Crystal  System  Theory  Remark  Mean adsorption energy per adsorbate (negative if bound) (10.3 per nm²) [eV]
CH3 overlayer on CsCl-structured RuSi(110) with both Ru and Si exposed  slab cell with a surface area of 0.97 nm²  optB88-vdW//rev-vdW-DF2  not checked against measurements  -1.56